DFT results

At the rev-vdW-DF2//r2SCAN+rVV10 level, the etch step (*N)SiF3 + HF(g) + HF(g) → *NH + HF(g) + SiF4(g) (HF breaking the last Si-N back bond, with a second HF as the proton's relay; once the site has reacted with 2 HF; the site also has a dative bond) on Si3N4(0001) (β phase) covered by NH2 at 6.0 per nm² and NH at 6.0 per nm² (A = 1.50 nm² per surface cell) (remark: not checked against measurements; the reference surface relaxed to a lower form) shows a reaction energy from the separated reactants to the separated products of -0.62 eV, an energy of reaction from the isolated reactants to the adsorbed products, without desorption of -1.84 eV and a ΔE_des for both gaseous products of 1.22 eV.

At the RPBE//r2SCAN+rVV10 level, the reaction SiH2Cl2 → SiH2Cl* + Cl* (dissociative adsorption) on bare Nb(110) (1.23 nm² cell) (remark: not checked against measurements) shows a reaction energy for the lowest-energy site found, from separated reactants to product of -2.53 eV.

At the RPBE//r2SCAN+rVV10 level, the reaction In(CH3)3(g) + H* → In(CH3)2* + CH4(g) (exchange with a surface group; the molecule's C atom bonds to the surface group's H atom, and the rest of the molecule stays on the surface) at a surface In atom on H-terminated InN(0001) (3/4 ML H, 1.30 nm² supercell) (remark: not checked against measurements; a carrier lies partly on the slab's underside; its electronic state is in doubt; other bonds change too; the product isn't quite the equation's) shows a reaction energy from separated reactants to separated products of -0.94 eV and a desorption energy of the volatile product of -0.20 eV.

According to RPBE//rev-vdW-DF2, the reaction AlClI* → AlI* + Cl* on Al-terminated Ni2Al3(10-11) (remark: this method puts whole depositions too far uphill) has an energy change of the surface reaction, each species adsorbed on its own of -0.57 eV.

According to r2SCAN+rVV10//rev-vdW-DF2, the surface reaction Al(C2H5)2(ads) + RuCl2(CO)3(ads) → Al(C2H5)2Cl(ads) + RuCl(CO)3(ads) on Al/Ru-terminated RuAl(110) (remark: this method puts whole depositions too far uphill; the slab's lower magnetic state isn't used) has an energy change of the surface reaction, each species adsorbed on its own of -1.02 eV.

According to RPBE//r2SCAN+rVV10, the etch step (*Si)(*SiF)SiF2 + F(g) → (*Si)SiF3 + *SiF• (F• breaking the Si-Si chain bond; once the site has reacted with 1 F2) on (110) surface of silicon with every outermost atom terminated by a single fluorine atom (1.25 nm² slab model) (remark: not checked against measurements) has an energy of the product state with respect to the non-interacting reactants of -3.33 eV.

According to r2SCAN+rVV10//rev-vdW-DF2, the decomposition of surface-bound CHCCHCHCHCCH to surface-bound CHCCHCHCHCC and hydrogen adatom on Rh(100) (remark: not checked against measurements) has an energy change of the surface reaction, each species adsorbed on its own of 0.14 eV.

At the r2SCAN+rVV10//rev-vdW-DF2 level, *WBr5 + *B → *WBr4 + *BBr on W(110) (remark: this method puts whole depositions too far uphill) shows an energy change of the surface reaction, each species adsorbed on its own of -0.27 eV.

At the r2SCAN+rVV10//rev-vdW-DF2 level, HCOOH* → COOH* + H* on Ru(0001) precovered with 11.8 F/nm² (lateral cell area: 1.02 nm²) (remark: not checked against measurements) shows an energy change of the surface reaction, each species adsorbed on its own of 1.18 eV.

According to r2SCAN+rVV10, the reaction Ge-Se + HF → Ge-F + H-Se of one molecule with one Ge-Se bond in GeSe (amorphous) (one reaction site chosen for its low-lying saddle point, scissile bond 2.37 Å, target Ge with a first shell of 2 Se and 2 Ge, leaving Se shared by 2 Ge at an angle of 113°) (remark: this method missed its lab check on reaction energies; a learned potential made the glass; the attacked bond doesn't fully break) has a ΔE_rxn (vs. free molecule + empty glass, negative = favourable) of 0.11 eV.

According to r2SCAN+rVV10//rev-vdW-DF2, the reaction Ir(CH2CHCHCH2)(Cp)* + O* → Ir(CH2CHCHCH2)* + cyclo[CH(O)CHCHCHCH]* on Ir(100) (remark: this method puts whole depositions too far uphill) has an energy change of the surface reaction, each species adsorbed on its own of -3.96 eV.

At the r2SCAN+rVV10//rev-vdW-DF2 level, the reaction Zr(N(CH3)2)3(Cp)* → Zr(N(CH3)2)3* + (Cp)* on Al-terminated D023-ZrAl3(110) (remark: this method puts whole depositions too far uphill) shows an energy change of the surface reaction, each species adsorbed on its own of -0.68 eV.